compound & space group & system & method & remark & result \\
\hline
Rb$_{3}$TlO$_{3}$ & P2$_{1}$/c, monoclinic & conduction electrons & r2SCAN + spin-orbit coupling & - & S at carrier concentration 1e+18 cm⁻³ and T = 300 K -399 uV/K; S at carrier concentration 1e+19 cm⁻³ and T = 300 K -209 uV/K; S at carrier concentration 1e+20 cm⁻³ and T = 300 K -68 uV/K \\
Zr$_{3}$TiS$_{8}$ & R$\bar{3}$m, rhombohedral & conduction electrons & HSE06 + spin-orbit coupling & - & S at carrier concentration 1e+18 cm⁻³ and T = 600 K -612 uV/K; S at carrier concentration 1e+19 cm⁻³ and T = 600 K -417 uV/K; S at carrier concentration 1e+20 cm⁻³ and T = 600 K -242 uV/K; S at carrier concentration 1e+21 cm⁻³ and T = 600 K -104 uV/K \\
Ho$_{2}$HfS$_{5}$ & Pnma, orthorhombic & calculated at 600 K & r2SCAN & - & cutoff frequency for 50% of the phonon heat transport 41 cm^-1; cutoff frequency for 90% of the phonon heat transport 109 cm^-1 \\
Zn$_{2}$Sn$_{2}$SbAs$_{3}$ & C2, monoclinic & conduction electrons & r2SCAN + spin-orbit coupling & The undoped crystal's own electrons and holes change the coefficient by 10 μV/K or more up to 10¹⁸ per cm³ at 600 K and up to 10¹⁹ at 900 K, and the second set's often at heavier doping and lower temperature too. Those values hang on the gap, and on giving electrons and holes the same relaxation time. r2SCAN usually makes a gap too narrow. HSE06 gives these bands a gap of 0.46 eV & S at carrier concentration 1e+18 cm⁻³ and T = 300 K -79 uV/K; S at carrier concentration 1e+19 cm⁻³ and T = 300 K -57 uV/K \\
chalcopyrite AgAlS$_{2}$ & - & 2p3/2 core orbital of sulfur & HSE06 & - & binding energy relative to the valence band maximum 160.50 eV \\
ZnFeSnF$_{6}$ & C2, monoclinic & - & r2SCAN+U & has imaginary modes & minimum phonon frequency (negative if imaginary) -24 cm^-1; max. phonon frequency 489 cm^-1; highest LO phonon frequency at Γ 489 cm^-1 \\
YSc$_{4}$O & Cmcm, orthorhombic & - & r2SCAN & - & superconducting gap Δ 0.096 meV; London length λ$_{L}$ 110 nm; SC coherence length (ξ) 330 nm; phonon-enhanced Sommerfeld coefficient 17 mJ/(K² mol of formula units); DOS at E$_{F}$ summed over both spin channels 0.84 per eV per atom; plasma frequency ω$_{p}$ 2.3 eV \\
SrCa$_{2}$SbN & P4/mmm, tetragonal & calculated at 600 K & r2SCAN & - & frequency ω at which the normalized cumulative κ$_{L}$ of 100 nm grains reaches 50% 86 cm^-1; frequency ω at which the normalized cumulative κ$_{L}$ of 100 nm grains reaches 90% 311 cm^-1 \\